Computed values

When brookite TiO2 (Pbca, No. 61) is calculated with r2SCAN, the crystal density is 4.12 g/cm^3, the E_compound − E_competing phases is -146 meV per atom and the cohesive energy is 6.78 eV atom⁻¹. In the lab, TiO2 (Pbca) shows a density of 4.17 g/cm³ (brookite, theoretical density). In the lab, TiO2 (rutile, P42/mnm) shows a cohesive energy of 6.63 eV per atom. We ran r2SCAN+rVV10 on Bi2Na (P4/nmm, No. 129) and found that its average volume per atom is 36.8 Å^3/atom.